crystal & case & functional & remark & result \\
\hline
amorphous Si$_{2}$N$_{2}$O with 1.7 × 10¹⁴ NH$_{2}$/cm², 3.4 × 10¹⁴ OH/cm² and 3.4 × 10¹⁴ NH/cm² & etch step (*N)(*O)2Si(NH2) + HCl(g) → (*O)2SiCl(NH2) + *NH (HCl breaking the Si-N back bond), site: Si, initial bonds: O 1.63 Å, O 1.64 Å, N 1.71 Å, N 1.72 Å, bond broken: 1.72 Å, cell area: 1.18 nm² & r2SCAN+rVV10 & this method missed its lab check on barriers; its edge-sharing tetrahedra may be unusually reactive; one patch of a glass that a learned potential made; one site of one small amorphous model; the surface is metastable, as it has a lower form & energy of the transition state with respect to the infinitely separated reactants 0.52 eV; reverse activation energy from an intermediate 0.80 eV \\
non-crystalline SiOₓ of composition x = 1.5 (Si$_{44}$O$_{66}$ cell) & reaction Si-O + HCl → Si-Cl + H-O of one molecule with one Si-O bond, for one representative 1.63 Å Si–O bond, attacked Si coordinated by 4 O, leaving O by 2 Si, Si–O–Si angle 156° & r2SCAN on r2SCAN+rVV10 geometries & barely checked against measurements; the glass is a bond-switching model; probably about 0.2 eV too low, to judge by coupled cluster on molecules & saddle-point energy (isolated molecule + pristine glass taken as zero) 1.77 eV; E$_{a}$ (from the molecule's lowest state next to the bond) 1.62 eV \\
Si(110) with a full layer of H, one on each top Si atom & etch step (*Si)(*SiH)2SiI + I(g) → (*SiH)2SiI2 + *Si• (I• breaking the Si-Si back bond), surface unit cell of 1.25 nm² & RPBE//r2SCAN+rVV10 & r2SCAN+rVV10 missed its lab check on barriers; semilocal DFT tends to lower or remove radicals' barriers; without the halogen atom's spin-orbit coupling & E$_{TS}$ − E$_{separated}$ reactants 0.63 eV \\
ordinary-density a-SiO$_{2}$ constructed with a bond-switching algorithm & reaction Si-O + H2 → Si-H + H-O of one molecule with one Si-O bond, minimum over the sampled bonds of this type & PBE0-D3(BJ) on r2SCAN+rVV10 geometries & barely checked against measurements; the glass is a bond-switching model; probably about 0.2 eV too low, to judge by coupled cluster on molecules; the attacked bond doesn't fully break & saddle-point energy (isolated molecule + pristine glass taken as zero) 1.81 eV \\
ZrSiO$_{4}$ (amorphous) & reaction Zr-O + NH3 → Zr-NH2 + H-O of one molecule with one Zr-O bond, attack at Zr 7-fold coordinated by O, leaving O 2-fold coordinated by Zr with a 116° bond angle, one 1.93 Å bond chosen for low TS and product energies & PBE0-D3(BJ) on r2SCAN+rVV10 geometries & barely checked against measurements; a learned potential made the glass; other bonds change too; probably about 0.2 eV too low, to judge by coupled cluster on molecules; the search is unsure in glasses with a metal; the attacked bond doesn't fully break & saddle-point energy (isolated molecule + pristine glass taken as zero) -0.08 eV; E$_{a}$ (from the molecule's lowest state next to the bond) 0.79 eV \\